Calculated properties

compound, symmetry, method, result
TlNbWO6, Imma, r2SCAN, Vzz(W) 11.5 ×10²¹ V/m²; EFG asymmetry (W) 0.43
Fr2Na2IrO4, C2/m, r2SCAN, E_form -1.34 eV per atom
MgZrRuSn, F-43m, r2SCAN + spin-orbit coupling, SOC-induced valence-band spin splitting 0.00 meV; conduction-band spin splitting Δc 0.00 meV
Fe3Al, P2/m, r2SCAN, electronic density of states at the Fermi level N(EF) 0.44 per eV per atom